Simulation summary

transition-state theory on optB88-vdW//r²SCAN+rVV10 predicts that the reaction [O]* + Ru(tmm)(CO)3 → [O]Ru(tmm)(CO)2* + CO (Ru(tmm)(CO)3 = tricarbonyl(trimethylenemethane)ruthenium) at a full inhibitor layer of acetic acid (bound by AcOH → C2H3O* + O* + ½ H2; 3.9 per nm²) on clean Mo(110) (10 Pa gas pressure, 1.54 nm² cell) (remark: not checked against measurements; from a constrained structure, not a true saddle; the separated products may be too high; the top may be a constrained point on the way into the layer; with estimated vibrations) has a log₁₀ of the net reaction rate per surface site (s⁻¹) at 150 °C, side reactions ignored of -12.3, a log₁₀ of the net reaction rate per surface site (s⁻¹) at 250 °C, side reactions ignored of -10.5 and a log₁₀ of the net reaction rate per surface site (s⁻¹) at 350 °C, side reactions ignored of -9.2.
transition-state theory on optB88-vdW//r²SCAN+rVV10 gives the reaction SiH2(NEt2)2 → C8H21N2Si* + H* (by C-H scission; SiH2(NEt2)2 = bis(diethylamino)silane) on clean Cu(111) (10 Pa gas pressure, 1.48 nm² cell) (remark: r2SCAN+rVV10 missed its lab check on sticking probabilities; assumes that the H is carried off; with estimated vibrations) a log₁₀ of the net reaction rate per surface site (s⁻¹) at 150 °C, side reactions ignored of 1.0, a log₁₀ of the net reaction rate per surface site (s⁻¹) at 250 °C, side reactions ignored of 0.3, a log₁₀ of the net reaction rate per surface site (s⁻¹) at 350 °C, side reactions ignored of -0.2 and a log₁₀ of the net reaction rate per surface site (s⁻¹) at 450 °C, side reactions ignored of -0.5.
transition-state theory on rev-vdW-DF2//r²SCAN+rVV10 predicts that the reaction O-H* + HfCpCl3 → O-Hf(C5H5)Cl2* + HCl (HfCpCl3 = trichloro(cyclopentadienyl)hafnium) on methyl-terminated amorphous SiO₂ with residual OH (2.8 Si-CH₃ and 1.4 OH per nm²), a model of SiOCH (10 Pa gas pressure, 1.45 nm² cell) (remark: this method missed its lab check on sticking probabilities; one patch of a glass that a learned potential made; the slab may have a lower form) has a log₁₀ of the net reaction rate per surface site (s⁻¹) at 150 °C, side reactions ignored of 1.4, a log₁₀ of the net reaction rate per surface site (s⁻¹) at 250 °C, side reactions ignored of 0.8, a log₁₀ of the net reaction rate per surface site (s⁻¹) at 350 °C, side reactions ignored of 0.3 and a log₁₀ of the net reaction rate per surface site (s⁻¹) at 450 °C, side reactions ignored of 0.1.
transition-state theory on ωB97M-V//r²SCAN+rVV10 predicts that the reaction SiMe3(NHSiMe3) → hmds* + H* (by N-H scission, opening one of the surface's Si-N bonds; SiMe3(NHSiMe3) = hexamethyldisilazane) on amorphous Si3N4 with 4.3 NH2 and 4.3 NH per nm² (1.16 nm² cell, gas at 10 Pa) (remark: r2SCAN+rVV10 missed its lab check on sticking probabilities; its edge-sharing tetrahedra may be unusually reactive; one patch of a glass that a learned potential made; the product can fall back, so it assumes a further step that takes 1 s; the saddle covers only part of the step; the slab has a lower form; with estimated vibrations) has a log₁₀ of the net reaction rate per surface site (s⁻¹) at 150 °C, side reactions ignored of -18.6, a log₁₀ of the net reaction rate per surface site (s⁻¹) at 250 °C, side reactions ignored of -16.1, a log₁₀ of the net reaction rate per surface site (s⁻¹) at 350 °C, side reactions ignored of -15.9 and a log₁₀ of the net reaction rate per surface site (s⁻¹) at 450 °C, side reactions ignored of -16.1.
transition-state theory on r²SCAN+rVV10 gives the reaction HfCp(OMe)3 → C8H13HfO3* + H* (by C-H scission; HfCp(OMe)3 = (cyclopentadienyl)trimethoxohafnium) at a full inhibitor layer of acetic acid (bound by AcOH → C2H3O2* + ½ H2; 7.4 per nm²), less one molecule per cell, on clean W(110) (10 Pa gas pressure, 1.48 nm² cell) (remark: not checked against measurements; other bonds change too; with estimated vibrations) a log₁₀ of the net reaction rate per surface site (s⁻¹) at 150 °C, side reactions ignored of -20.2, a log₁₀ of the net reaction rate per surface site (s⁻¹) at 250 °C, side reactions ignored of -17.8 and a log₁₀ of the net reaction rate per surface site (s⁻¹) at 350 °C, side reactions ignored of -16.1.
transition-state theory on rev-vdW-DF2//r²SCAN+rVV10 predicts that the reaction RuCp2 → C10H9Ru* + H* (by C-H scission, with the H going to the surface's N; RuCp2 = bis(cyclopentadienyl)ruthenium) on bare TiN(100) (1.16 nm² cell, gas at 10 Pa) (remark: this method missed its lab check on sticking probabilities; the product can fall back, so it assumes a further step that takes 1 s; with estimated vibrations) has a log₁₀ of the net reaction rate per surface site (s⁻¹) at 150 °C, side reactions ignored of -13.5, a log₁₀ of the net reaction rate per surface site (s⁻¹) at 250 °C, side reactions ignored of -13.3, a log₁₀ of the net reaction rate per surface site (s⁻¹) at 350 °C, side reactions ignored of -13.1 and a log₁₀ of the net reaction rate per surface site (s⁻¹) at 450 °C, side reactions ignored of -12.9.
transition-state theory on rev-vdW-DF2//r²SCAN+rVV10 predicts that the reaction Ru(chd)(CO)3 → Ru(chd)(CO)2* + CO* (Ru(chd)(CO)3 = tricarbonyl(1,3-cyclohexadiene)ruthenium) at a full inhibitor layer of pyridine (bound by pyridine → pyridine*; 2.5 per nm²) on clean Ru(0001) (10 Pa gas pressure, 1.57 nm² cell) (remark: not checked against measurements; from a constrained structure, not a true saddle; the inhibitors move aside, over an unknown barrier; the rate leaves out the wait in a deeper state, so may be far too fast; the top may be a constrained point on the way into the layer; with estimated vibrations) has a log₁₀ of the net reaction rate per surface site (s⁻¹) at 150 °C, side reactions ignored of -13.0, a log₁₀ of the net reaction rate per surface site (s⁻¹) at 250 °C, side reactions ignored of -11.2 and a log₁₀ of the net reaction rate per surface site (s⁻¹) at 350 °C, side reactions ignored of -10.0.
transition-state theory on r²SCAN+rVV10 predicts that the reaction [C5H13O2Si]* + Ru(tmm)(CO)3 → [C5H13O2Si]Ru(tmm)(CO)2* + CO (Ru(tmm)(CO)3 = tricarbonyl(trimethylenemethane)ruthenium) at a full inhibitor layer of trimethoxy(propyl)silane (bound by Si(nPr)(OMe)3 + H* → SiC5H13O2* + CH4O; 2.5 per nm²), less one molecule per cell, on a-HfO₂ with an OH site density of 6.7 sites/nm² (10 Pa gas pressure, 1.19 nm² cell) (remark: not checked against measurements; an unconfirmed saddle; one patch of a glass that a learned potential made; with estimated vibrations) has a log₁₀ of the net reaction rate per surface site (s⁻¹) at 150 °C, side reactions ignored of -15.5, a log₁₀ of the net reaction rate per surface site (s⁻¹) at 250 °C, side reactions ignored of -12.9 and a log₁₀ of the net reaction rate per surface site (s⁻¹) at 350 °C, side reactions ignored of -11.1.
transition-state theory on ωB97M-V//r²SCAN+rVV10 gives the reaction EtOH → OEt* + H* (by O-H scission; EtOH = ethanol) on amorphous MoO₃, OH coverage 4.1 nm⁻² (native MoOx model) (10 Pa gas pressure, 1.46 nm² cell) (remark: r2SCAN+rVV10 missed its lab check on sticking probabilities; a lower path may exist; one patch of a glass that a learned potential made; the product can fall back, so it assumes a further step that takes 1 s; with estimated vibrations) a log₁₀ of the net reaction rate per surface site (s⁻¹) at 150 °C, side reactions ignored of -4.6, a log₁₀ of the net reaction rate per surface site (s⁻¹) at 250 °C, side reactions ignored of -6.3, a log₁₀ of the net reaction rate per surface site (s⁻¹) at 350 °C, side reactions ignored of -7.5 and a log₁₀ of the net reaction rate per surface site (s⁻¹) at 450 °C, side reactions ignored of -8.3.
transition-state theory on optB88-vdW//r²SCAN+rVV10 predicts that the reaction O-H* + MoCl5 → O-MoCl4* + HCl at a full inhibitor layer of butyltrihydroxysilane (bound by Si(nBu)(OH)3 + OH* → SiC4H11O3* + H2O; 3.6 per nm²), less one molecule per cell, on a-Al₂O₃ with an OH site density of 7.2 sites/nm² (10 Pa gas pressure, 1.11 nm² cell) (remark: not checked against measurements; a product has no bond to the surface, and might desorb; an unconfirmed saddle; one patch of a glass that a learned potential made; the reference layer relaxed to a lower form; the separated products may be too high; the slab has a lower form; with estimated vibrations) has a log₁₀ of the net reaction rate per surface site (s⁻¹) at 250 °C, side reactions ignored of 4.1, a log₁₀ of the net reaction rate per surface site (s⁻¹) at 400 °C, side reactions ignored of 4.1 and a log₁₀ of the net reaction rate per surface site (s⁻¹) at 550 °C, side reactions ignored of 4.0.
transition-state theory on rev-vdW-DF2//r²SCAN+rVV10 predicts that the reaction O-H* + Ti(NMe2)4 → O-Ti(NMe2)3* + HNMe2 (Ti(NMe2)4 = tetrakis(dimethylamido)titanium) at a full inhibitor layer of butanethiol (bound by BuSH + OH* → C4H9S* + H2O; 2.7 per nm²), less one molecule per cell, on a-TiO₂ with an OH site density of 4.1 sites/nm² (10 Pa gas pressure, 1.46 nm² cell) (remark: not checked against measurements; one patch of a glass that a learned potential made; with estimated vibrations) has a log₁₀ of the net reaction rate per surface site (s⁻¹) at 150 °C, side reactions ignored of 4.2, a log₁₀ of the net reaction rate per surface site (s⁻¹) at 250 °C, side reactions ignored of 4.1 and a log₁₀ of the net reaction rate per surface site (s⁻¹) at 350 °C, side reactions ignored of 3.4.
transition-state theory on optB88-vdW//r²SCAN+rVV10 gives the reaction O-H* + Ru(tmm)(CO)3 → O-Ru(CO)3(tmm·H)* (Ru(tmm)(CO)3 = tricarbonyl(trimethylenemethane)ruthenium) on Cu₂O(100) with 5.6 bridging OH/nm² (model of native copper oxide) (10 Pa gas pressure, 1.43 nm² cell) (remark: r2SCAN+rVV10 missed its lab check on sticking probabilities; the product can fall back, so it assumes a further step that takes 1 s; with estimated vibrations) a log₁₀ of the net reaction rate per surface site (s⁻¹) at 150 °C, side reactions ignored of -8.8, a log₁₀ of the net reaction rate per surface site (s⁻¹) at 250 °C, side reactions ignored of -9.8, a log₁₀ of the net reaction rate per surface site (s⁻¹) at 350 °C, side reactions ignored of -10.4 and a log₁₀ of the net reaction rate per surface site (s⁻¹) at 450 °C, side reactions ignored of -10.9.